DFT results

With HISS, we obtain for an N vacancy near the interface of SiO2 on the polar faces of Al0.25Ga0.75N (interface 2: N-polar Al0.25Ga0.75N(000-1) against SiO2, site 3.2 Å into Al0.25Ga0.75N with 2 Al and 2 Ga neighbours) (remark: one site in one model; includes a wider rearrangement of the stack; not converged with the cell's size; the same calculation in HSE06 missed its lab check) a +2/+1 trap level above the Al0.25Ga0.75N valence band edge of 1.75 eV, a +1/0 trap level above the Al0.25Ga0.75N valence band edge of 4.10 eV and a 0/-1 trap level above the Al0.25Ga0.75N valence band edge of 4.27 eV.
Calculations on a Ga vacancy with added H near the interface of Si3N4 on the polar faces of Al0.25Ga0.75N (3.2 Å into the Al0.25Ga0.75N from interface 1, the metal face, (0001), of Al0.25Ga0.75N against Si3N4) with TASK (remark: one site in one model; a broken-symmetry spin state; the same calculation in HSE06 missed its lab check) yield a +1/0 trap level above the Al0.25Ga0.75N valence band edge of 0.28 eV.